Crystal  Symmetry  Case  observed  Theory  Remark  Result
4H-carborundum  -  Ru incorporated on the Si sublattice, in its lowest form at each charge  -  HSE06  not checked against measurements  V_rel (q = -1, E_F = VBM) 6.0 Å^3; relaxation volume for q = -1, E_F at the CBM 5.6 Å^3; change in formation energy per unit tensile biaxial strain in the (001) plane for charge state -1 with the Fermi level at the valence band maximum -75 meV/%; ∂E_form/∂ε for [100] uniaxial loading with free lateral relaxation, tensile strain positive, charge -1, Fermi energy at the VBM -30 meV/%
amorphous multicomponent oxide with In, Ga and Zn cations in a mole ratio of 4:1:1  -  In atom (bonded to 5 O; 3.85 Å from the defect) at an O vacancy (charge +2; the missing O was bonded to 3 In and 1 Ga; nearest metals Ga at 2.1 Å, In at 2.5 Å, In at 2.5 Å, In at 2.6 Å and Zn at 2.8 Å)  -  LAK on r2SCAN geometries  such values missed their lab check, which had only other elements; a learned potential made the glass; the sign means little, as η is near 1  indium-115 quadrupolar coupling C_Q -370 MHz
p(2×1)-O/Mo(110) (0.5 ML, threefold hollow)  -  Ru atom (in C8H8O2Ru; bonded to 4 C, and to O and 3 Mo of the surface) of reacted tricarbonyl(1,3-cyclohexadiene)ruthenium (split into C8H8O2Ru (on Mo and O) and CO (on Mo)), coverage 0.89 per nm²  -  PBEsol ΔSCF on r2SCAN+rVV10 geometries  not checked against measurements; other products may be lower; less sure for a transition metal in a compound  core-level Ru 3d5/2 binding-energy shift (relative to Ru bonded to 7 C in gaseous Ru(chd)(CO)3, after adding the adsorbate-free surface's work function) -1.93 eV
Si(100)-(2×1):Cl with one Cl per dimer atom  -  reaction PH3 → PH2* + H* (opening one of the surface's Si-Si bonds), 1.18 nm² cell  -  HSE06-D3(BJ)//r2SCAN+rVV10  not checked against measurements  reaction energy to the adsorbed products, relative to the separated reactants 0.30 eV
Ga₂O₃ in the amorphous phase  -  O atom (bonded to 3 Ga; 3.70 Å from the defect) at interstitial H (charge +1; as a hydroxyl; nearest metals Ga at 2.4 Å, Ga at 2.5 Å, Ga at 2.8 Å, Ga at 3.3 Å and Ga at 3.3 Å)  -  LAK on r2SCAN geometries  such values missed their lab check; a learned potential made the glass; includes a lasting rearrangement of the glass  ¹⁷O NMR quadrupolar coupling parameter C_Q 4.72 MHz
germanium (100)-(2×1) surface with one OH group and one hydrogen atom per dimer and the groups lined up on one side of the row  -  band of the bend of GeH bonded to three Ge (6 modes per cell) at the reacting site after the step O-H* + HfCl4 → O-HfCl3* + HCl, 1.3 nm² cell  -  PBEsol  not checked against measurements; the product may have lower forms  IR intensity per cell from the dynamic dipole normal to the surface 4.3 km/mol
zinc blende aluminum monophosphide  -  N incorporated on the P sublattice, neutral, 1e20 defects/cm³  -  PBEsol (partly with r2SCAN force constants) + T-matrix and Boltzmann transport  the same calculation in r2SCAN missed its lab check  κ_lat at 300 K with boundary scattering (L = 20 nm) 9.67 W/(m K); κ_lat at 300 K with boundary scattering (L = 100 nm) 20.4 W/(m K); κ_lat at 300 K with boundary scattering (L = 1000 nm) 39.9 W/(m K)
SiMe3(NHSiMe3) adsorbed on bare AlN(10-10)  -  coverage 0.59 per nm², reacted: split into Si2C5H16N (on Al and N) and CH3 (on Al), 1 Si-C bond opened  -  rev-vdW-DF2//r2SCAN+rVV10  not checked against measurements; other products may be lower  reaction energy for chemisorption from the gas, with reaction at the surface (negative = exothermic) -3.36 eV
low-density non-crystalline InGaZnO₄ (mass density 4.75 g/cm³)  -  O atom (bonded to 2 In and 1 Ga at 1.81 to 2.21 Å), defect-free, quenched sample 1  -  HSE06 on r2SCAN geometries  such values missed their lab check; a learned potential made the glass; the sign means little, as η is near 1  ¹⁷O NMR quadrupolar coupling parameter C_Q -5.86 MHz
amorphous ternary oxide containing gallium and zinc in a mole ratio of 1 to 5  -  Zn atom (neighbours O at 1.91, 1.93 and 1.93 Å; nearest metal Zn at 2.95 Å; 1.92 Å from the defect) at an O vacancy (charge +1; the missing O was bonded to 4 Zn; nearest metals Zn at 1.7 Å, Zn at 1.9 Å, Zn at 2.1 Å, Zn at 2.5 Å and Zn at 3.4 Å)  -  HSE06 on r2SCAN geometries  a learned potential made the glass; this form is never the stable one in HSE06  local s spin magnetization inside the PAW sphere 0.008 electrons; p-electron spin moment of the atom within its PAW sphere 0.018 electrons; d spin density integrated over the atom's PAW sphere 0.007 electrons
Si_Hf in a-HfO₂ between ruthenium electrodes with (0001) surfaces  -  3.0 Å from the electrode's outer plane at interface 1, at a site bonded to 5 O + 3 Ru, 10.5×10¹³ per cm²  -  PBEsol  one site in one model; includes another atom's leaving its site  number of electrons the electrode gains from the defect, from Bader analysis -0.17; Bader effective charge of the Si atom (negative = electrons gained) 3.21 e
a free-standing (111) film of 5 cation layers cut from polar orthorhombic (Pca21) HfO2  -  polar axis c, with 2 × (O replaced by 2 F) on each face per 45 Å² cell  -  r2SCAN+rVV10  not checked against measurements; it may have no barrier to the lower form; only metastable  mean bond length of F bound to 1 cation (at the polarization's negative face) 1.89 Å; mean Bader charge of F bound to 1 cation (at the polarization's negative face) -0.67 e; mean M–(μ_2-F) bond distance on the face with negative bound charge 2.10 Å; mean atoms-in-molecules (AIM) charge per F atom bonded to 2 cations at the negative (P−) polar face -0.75 e; mean M–(μ_3-O) bond distance on the face with negative bound charge 2.10 Å; mean atoms-in-molecules (AIM) charge per O atom bonded to 3 cations at the negative (P−) polar face -1.30 e
SiF₂(NH₂)⁻ formation by electron attachment to gas-phase SiF₃(NH₂) with loss of a neutral fluorine atom  -  -  -  CCSD(T)//ωB97X-D3(BJ)  not checked against measurements  thermodynamic threshold energy at 0 K 5.38 eV
Ru  P63/mmc  (6-1-50) surface, unreconstructed, terrace ending in a close pair of planes, vicinal to (10-10), lowest-energy edge termination in PBEsol, whose least coordinated atom is Ru with 7 neighbours  Ru (hcp, P63/mmc): work function 4.71 eV (298 K)  RPBE on rescaled PBEsol geometries  not checked against measurements  work function Φ 4.47 eV
the gas-phase dissociative ionization e⁻ + ZrCl2(NEtMe) → ZrCl(NEtMe)⁺ (rearranged) + Cl + 2 e⁻  -  -  -  ωB97M-V//ωB97X-D3(BJ)  not checked against measurements  thermodynamic threshold energy at 0 K 11.25 eV
gas-phase reaction HfCp2(OtBu)2 → HfCp2(OH)(OtBu) + Me2C=CH2  -  -  -  ωB97M(2)//PBE0-D3(BJ)  not checked against measurements  ΔH_298K for the reaction 73.8 kJ mol⁻¹
initially bare Ir(111), after adsorbing 1.3 N per nm²  -  reaction NH3(g) → N(surface) + 3/2 H2(g), 0.76 nm² cell  -  RPBE//r2SCAN+rVV10  r2SCAN+rVV10 missed its lab check  avg. reaction energy, zero to current coverage 0.96 eV
H₃PO₄-induced Si–C bond rupture in Si(OH)₃-CH₂SiH₃ (a molecular model of SiC or SiCO) in aqueous media  -  3 further explicit waters, etchant at 1 mol/L, dissociative path  -  ωB97M-V/SMD//B3LYP-D4  this method missed its lab check  electronic energy of the reactant complex relative to the isolated reactants -50.5 kJ mol⁻¹; electronic energy of the first transition state relative to the separated reactants (H transfer) 89.8 kJ/mol; electronic energy of the first intermediate relative to the separated reactants (with the bond whole) 77.7 kJ/mol; ΔE(TS2, Si–C cleavage + H transfer) vs. separated reactants 96.1 kJ mol⁻¹; electronic energy of the second intermediate relative to the separated reactants (with the bond broken and nothing in its place) 64.1 kJ/mol; electronic energy of the hydrogen-transfer transition state (TS3) referenced to the infinitely separated reactants 67.9 kJ mol⁻¹
InAs (space group F-43m) doped with 6.6×10²⁰ cm⁻³ Zn occupying 3.7% of the In sublattice  -  periodic array of neutral dopants, at the undoped r2SCAN+rVV10 lattice, no spin-orbit coupling  -  r2SCAN  the same calculation in HSE06 missed its lab check  calculated change in E_g on adding as many holes to the undoped host in jellium 0.012 eV; absorption-edge upshift ΔE (undoped host + jellium, same hole concentration p) 0.442 eV; m*_opt (undoped host + jellium, same hole concentration) 0.482 m_e; unscreened plasmon energy of the undoped host at matched hole density in a homogeneous neutralizing background 1.37 eV
SiMeCl3 adsorbed on hydroxylated α-Al2O3(0001), with 15.3 bridging OH per nm²  -  coverage 0.73 per nm², intact  -  HSE06-D3//r2SCAN+rVV10  not checked against measurements  electronic adsorption energy ΔE_ads, exothermic negative -0.65 eV
reaction WH2Cp2* → WHCp2* + H* on W(110)  -  -  -  RPBE//rev-vdW-DF2  this method puts whole depositions too far uphill  reaction energy relative to isolated adsorbed species, without coadsorbate interactions -0.23 eV
H_i defect in amorphous In-Zn oxide, cation ratio In:Zn = 2:1  -  168-atom sample no. 8, Fermi level at the conduction band minimum, against ½H2  -  HSE06  a learned potential made the glass; not checked against measurements  formation energy of the charge -1 defect at its most stable site, with only hydrides counted in the -1 state 1.11 eV; defect formation energy at the lowest-energy site (q = -1, OH beside two trapped electrons) 0.43 eV
gas-phase reaction Si(OiPr)4 → SiH(OiPr)3 + Me2CO  -  -  -  ωB97M(2)//PBE0-D3(BJ)  not checked against measurements  enthalpy of activation at 298 K (one step) 296.7 kJ mol⁻¹
Si–Si scission by 2 HF(aq) in SiH₂(SiH₃)-SiH₃ (Si cluster model)  -  3 further explicit waters, etchant at 1 mol/L, its parts already together, direct path with no adduct  -  LC-ωPBE-D3(BJ)/SMD//B3LYP-D4  this method missed its lab check  G(reactant complex) − G(separated reactants) at 25 °C 28.8 kJ mol⁻¹; Gibbs free energy of the transition state (Si–F formation, Si–Si cleavage and 5 H transfers) relative to the separated reactants at 25 °C 135.2 kJ mol⁻¹; Gibbs free energy of the product complex relative to the separated reactants at 25 °C -35.5 kJ mol⁻¹